Simulation summary

Calculations on an ordered monolayer of the phosphonic acid C10H6F17O3P (R-PO(OH)2 → RPO3* + H2, R = 1H,1H,2H,2H-perfluorodecyl) on clean Au(111) single-crystal surface (grafting density 2.29 molecules/nm², 1 per simulation cell) with rev-vdW-DF2 (remark: this kind of calculation missed its lab check; such changes were mostly too negative; without the herringbone reconstruction) yield a work function shift relative to the uncoated surface of 1.62 eV.
Calculations on an ordered monolayer of the amine C6H7N (R-NH2 → RNH2*, R = phenyl) on bare AlN(10-10) (3.24 molecules per nm², 1 per cell) with BEEF-vdW on rev-vdW-DF2 geometries (remark: this kind of calculation missed its lab check; such changes were mostly too negative; protons moved, so the layer isn't quite the equation's product) yield a work function shift relative to the uncoated surface, from the vacuum potential step in the absence of band bending of -0.70 eV.
With optB88-vdW on rev-vdW-DF2 geometries, we obtain for an ordered monolayer of the amine C6H7N (R-NH2 → RNH2*, R = phenyl) on bare wurtzite ZnO(10-10) (2.39 molecules per nm², 2 per cell) (remark: this kind of calculation missed its lab check; such changes were mostly too negative) a work function shift relative to the uncoated surface, from the vacuum potential step in the absence of band bending of -1.57 eV.
With BEEF-vdW on rev-vdW-DF2 geometries, we obtain for an ordered monolayer of the carboxylic acid C12H22O2 (R-COOH → RCOO* + ½ H2, R = undec-10-enyl) on bare Mo(110) (4.77 molecules per nm², 1 per cell) (remark: this kind of calculation missed its lab check; such changes were mostly too negative; a carboxylate has bent over, and binds through its carbon too) a work function shift relative to the uncoated surface of -0.35 eV.